First-principles data

compound; symmetry; method; remark; magnetic moment [μB/atom]
PrYO₂Te; #129; DFT-r2SCAN; 4f moments left out; 0.00
Lu₂BN; #63; DFT-PBE; -; 0.00
Ho₃GaC; #221; DFT-r2SCAN; 4f moments left out; 0.00
BeScBr; #164; r²SCAN+rVV10; -; 0.00